Computed values

O vacancy near the interface of an amorphous Al2O3 layer on a MoS2 monolayer, z = 3.7 Å into a-Al2O3 (z = 0 at interface 1), bonding neighbors: 3 Al | HSE06+D3(BJ) (remark: one site in one model; the defect moves or rebonds away from this site) | total spin magnetisation in charge state +2 0.00 Bohr magnetons | minimum aluminum–aluminum separation across the vacancy in the +2 charge state 3.30 Å
interstitial H near the interfaces of the ZrO2/SiO2 stack on Si(001), interface 3 (2nd SiO2/ZrO2) + 1.6 Å into a-ZrO2, 1 O bonds at charge +1, 2 Zr bonds at charge -1 | HSE06 (remark: one site in one model; its depth differs with its charge) | total spin magnetisation in charge state -1 0.00 Bohr magnetons | distance from the H atom to its nearest bonded neighbor, Zr, in the -1 charge state 1.976 Å | net atomic charge on the H atom from IAO population analysis, charge state -1 -0.28 e
an O vacancy with added Cl near the interface of orthorhombic HfO2(100) on amorphous SiO2, 0.3 Å into the orthorhombic HfO2 from interface 1 | HSE06 (remark: one site in one model) | total spin magnetisation in charge state -1 0.00 Bohr magnetons | distance from the Cl atom to its nearest bonded neighbor, Hf, in the -1 charge state 2.502 Å | net atomic charge on the Cl atom from IAO population analysis, charge state -1 -0.26 e
single Se atom on free-standing 1L h-BN with a four-atom vacancy of one N plus its three first neighbours, at the transition state for permeation | rev-vdW-DF2 on r²SCAN+rVV10 geometries (remark: bonds of the sheet break open; the top is no saddle, but the path's highest minimum) | total spin moment Ms 2 Bohr magnetons | largest opposing on-site moment, absolute value inside the PAW augmentation sphere 0.19 Bohr magnetons | largest per-atom magnetic moment, absolute size within its PAW sphere 0.47 Bohr magnetons
one C atom on free-standing monolayer h-BN with a Stone–Wales defect, TS geometry for translocation, relaxed defect not the same on both sides, one termed the upper side | RPBE-D3(0) on r²SCAN+rVV10 geometries (remark: bonds of the sheet break open; the atom heals the defect) | total spin moment Ms 2 Bohr magnetons | largest opposing on-site moment, absolute value inside the PAW augmentation sphere 0.18 Bohr magnetons | largest per-atom magnetic moment, absolute size within its PAW sphere 0.68 Bohr magnetons
V_O near the GeO2/Ge(110) interface, z = 4.4 Å into a-GeO2 (z = 0 at interface 1), bonding neighbors: 2 Ge | HSE06 (remark: one site in one model) | total spin magnetisation in charge state 0 0.00 Bohr magnetons | minimum germanium–germanium separation across the vacancy in the 0 charge state 2.51 Å
one NH3 molecule on free-standing monolayer 1H-MoS2 with a vacancy of one Mo and all its six S neighbours, chemisorbed | rev-vdW-DF2 on r²SCAN+rVV10 geometries (remark: one such state, which may not be the lowest) | total spin moment Ms 2 Bohr magnetons | largest opposing on-site moment, absolute value inside the PAW augmentation sphere 0.16 Bohr magnetons | largest per-atom magnetic moment, absolute size within its PAW sphere 0.54 Bohr magnetons
La_Si near the interface of SiO2 with the polar (0001) and (000-1) faces of 4H-SiC, in 4H-SiC, 0.9 Å from C-face SiO2/4H-SiC(000-1) interface 2, site coordinated by 4 C | HSE06 (remark: one site in one model) | total spin magnetisation in charge state 0 1 Bohr magnetons | distance from the La atom to its nearest bonded neighbor, C, in the 0 charge state 2.334 Å | net atomic charge on the La atom from IAO population analysis, charge state 0 0.71 e | max. Hirshfeld spin per atom (C, q = 0) 0.43 Bohr magnetons